Bi3Co2NbO9 in P21/c by r²SCAN+U => magnetization M 0.00 μ_B/atom
RhBO3 in P63/m, no. 176 by r²SCAN, at 300 K with vibrations => vibrationally corrected r²SCAN volume at room temperature 10.37 Å3/atom
Sc4AsTe3 in Cmmm, no. 65, (201)-oriented surface by DFT-r2SCAN => surface formation energy 0.43 J/m^2
CsBaBi in Pnma, no. 62 by DD-r²SCANH with spin-orbit coupling => calculated band-gap energy 1.43 eV